compound	symmetry	method	remark	result
Li13 Ni9 O22	P-1, No. 2	DFT-r2SCAN	the magnetic order is undecided	magnetic moment 0.11 μB per atom
N1 Y6	R-3, No. 148	DFT-r2SCAN	-	volume 28.4 Å³ per atom